Computed values

| crystal | space group | case | theory | remark | result | measured |
|---|---|---|---|---|---|---|
| FeCrV2O8 | C2/m | - | r2SCAN+U and HSE06 | - | static dielectric constant κ 12 | - |
| TiPtSi | F-43m | - | r2SCAN | - | static dielectric constant κ 22 | - |
| Zr₃Y₄O₁₂ | P1̄ | - | r2SCAN | - | ΔE_f -3.8 eV/atom | - |
| MoO₂F₂ | Cmcm | p-type conduction | HSE06 with spin–orbit coupling | - | (PF/τ)_max (300 K) 15 ×10¹⁰ W/(m K² s); (PF/τ)_max (600 K) 29 ×10¹⁰ W/(m K² s); (PF/τ)_max (900 K) 42 ×10¹⁰ W/(m K² s) | - |
| Zr2SeS3 | Pmn21 | - | r2SCAN with spin–orbit coupling | The undoped crystal's own electrons and holes change the coefficient by 10 μV/K or more up to 10¹⁸ per cm³ at 900 K, and the second set's often at heavier doping and lower temperature too. Those values hang on the gap, and on giving electrons and holes the same relaxation time. r2SCAN usually makes a gap too narrow. HSE06 gives these bands a gap of 1.45 eV | intrinsic conductivity per unit relaxation time (σ/τ) at T = 600 K 0.00048 ×10¹⁸ per Ω m s; intrinsic conductivity per unit relaxation time (σ/τ) at T = 900 K 0.027 ×10¹⁸ per Ω m s | - |
| Zr₃MgN | Pm3̄m | - | r2SCAN | - | average on-site force constant of Mg 92 N/m; average on-site force constant of Zr 158 N/m; average on-site force constant of N 190 N/m | - |
| AuNa₃S₂ | R3̄c | - | r2SCAN | - | computed minimum direct energy gap 3.36 eV; bandgap calculated with spin–orbit coupling (SOC) 2.82 eV | - |
| Ag2HgSiSeS3 | Cm | - | HSE06 with spin–orbit coupling | - | intrinsic carrier concentration n_i at T = 900 K 1.3e+16 cm⁻³ | - |
| La₄N₂S₃ | C2/m | p-type conduction | r2SCAN with spin–orbit coupling | - | (PF/τ)_max (300 K) 9.9 ×10¹⁰ W/(m K² s); (PF/τ)_max (600 K) 25 ×10¹⁰ W/(m K² s); (PF/τ)_max (900 K) 31 ×10¹⁰ W/(m K² s) | - |
| SrZnB2O5 | C2 | at 300 K | r2SCAN | - | a-axis phonon thermal conductivity κ_ph 4.2 W/(m K); lattice thermal conductivity κ_l in the b direction 2.8 W/(m K); lattice part of the thermal conductivity along c 2.2 W/(m K) | - |
| Ti₂ZnLa₂O₈ | P4̄m2 | calculated at 600 K | r2SCAN | - | phonon frequency below which 50% of the heat is carried for a grain size of 100 nm 88 cm⁻¹; phonon frequency below which 90% of the heat is carried for a grain size of 100 nm 378 cm⁻¹ | - |
| MnMg₄Se₅ | Cm | - | r2SCAN+rVV10 and HSE06 | - | maximum longitudinal piezoelectric coefficient e_33* 0.26 C/m2; longitudinal piezoelectric d constant maximised over direction 5.3 pC/N; max. piezo charge constant d (shear mode) 9.3 pC/N; absolute value of the hydrostatic piezoelectric charge coefficient 0.0 pC/N; longitudinal piezoelectric g constant maximised over direction 84.9 mV m/N; highest thickness coupling coefficient k_t² 1.3 % | - |
| PtAs₂ | Pa3̄ | p-type conduction | r2SCAN with spin–orbit coupling | The undoped crystal's own electrons and holes change the coefficient by 10 μV/K or more up to 10¹⁹ per cm³ at 600 K and up to 10¹⁹ at 900 K, and the second set's often at heavier doping and lower temperature too. Those values hang on the gap, and on giving electrons and holes the same relaxation time. r2SCAN usually makes a gap too narrow. HSE06 gives these bands a gap of 0.64 eV | (PF/τ)_max (300 K) 27 ×10¹⁰ W/(m K² s); (PF/τ)_max (600 K) 74 ×10¹⁰ W/(m K² s); (PF/τ)_max (900 K) 120 ×10¹⁰ W/(m K² s) | - |
| Cr₄AlCuS₈ | F4̄3m | - | r2SCAN | - | rms atomic displacement of copper per Cartesian direction at 0 K 0.048 Å; rms atomic displacement of aluminum per Cartesian direction at 0 K 0.049 Å; rms atomic displacement of chromium per Cartesian direction at 0 K 0.041 Å; rms atomic displacement of sulfur per Cartesian direction at 0 K 0.047 Å | - |
| KAg2SbS4 | I-42m | electrons | r2SCAN with spin–orbit coupling | The undoped crystal's own electrons and holes change the coefficient by 10 μV/K or more up to 10¹⁸ per cm³ at 900 K, and the second set's often at heavier doping and lower temperature too. Those values hang on the gap, and on giving electrons and holes the same relaxation time. r2SCAN usually makes a gap too narrow. HSE06 gives these bands a gap of 1.28 eV | thermopower S with 1e+18 carriers/cm³ at 300 K -325 μV K⁻¹; thermopower S with 1e+19 carriers/cm³ at 300 K -146 μV K⁻¹; thermopower S with 1e+20 carriers/cm³ at 300 K -40 μV K⁻¹ | - |
| Pb₃O₄ | Pbam | p-type conduction | HSE06 with spin–orbit coupling | - | peak relaxation-time-normalized power factor at 600 K with S at least 100 μV K⁻¹ in absolute value 8.3 ×10¹⁰ W/(m K² s); peak relaxation-time-normalized power factor at 900 K with S at least 100 μV K⁻¹ in absolute value 17 ×10¹⁰ W/(m K² s) | - |
| SnP₂O₇ | P2₁/c | - | r2SCAN | without LO-TO splitting | top zone-centre optical mode 1266 cm⁻¹ | - |
| PdNa₂F₄ | P2₁/c | conduction electrons | HSE06 with spin–orbit coupling | The electrons are so heavy that they may hop rather than move in bands, which the calculation assumes | thermopower S with 1e+18 carriers/cm³ at 300 K -856 μV K⁻¹; thermopower S with 1e+19 carriers/cm³ at 300 K -658 μV K⁻¹; thermopower S with 1e+20 carriers/cm³ at 300 K -459 μV K⁻¹; thermopower S with 1e+21 carriers/cm³ at 300 K -258 μV K⁻¹ | - |
| CuLaCaSi₃ | Fmmm | - | r2SCAN | - | ω_p (E ∥ a) 3.2 eV; ħω_p,b 2.3 eV; plasma energy along the c axis 3.8 eV | - |
| fergusonite NbSmO₄ | - | conduction electrons | HSE06 | - | (PF/τ)_max (300 K) 16 ×10¹⁰ W/(m K² s); (PF/τ)_max (600 K) 37 ×10¹⁰ W/(m K² s); (PF/τ)_max (900 K) 47 ×10¹⁰ W/(m K² s) | - |
| Sn₃Zn₂O₈ | C2/m | calculated at 300 K | r2SCAN | - | phonon frequency below which 50% of the heat is carried for a grain size of 100 nm 80 cm⁻¹; phonon frequency below which 90% of the heat is carried for a grain size of 100 nm 197 cm⁻¹ | - |
| RhZnAgF₆ | P3̄1c | calculated at 300 K | r2SCAN | - | third- to second-order force ratio F_3/F_2 in percent at classical thermal displacements 20; 100 × τ_4ph⁻¹/τ_total⁻¹ for heat-carrying modes 15; percentage of κ_lat carried by phonon coherences 17 | - |
| MnOF | C2/m | calculated at 300 K | r2SCAN+U | - | median group speed of heat-carrying modes in the direction of poorest heat conduction 2.0 km s⁻¹; median phonon lifetime (heat-carrying modes, minimum-κ direction) 5.2 ps | - |
| ordered Ag₂Se₀.₅S₀.₅ | P4mm | - | r2SCAN | - | convex hull distance ΔE_hull 16 meV atom⁻¹; cohesive energy (E_coh) 2.94 eV/atom; mass density 6.38 g cm⁻³ | Ag2Se0.5S0.5 (aguilarite, P21/c): density 7.59 g/cm³ |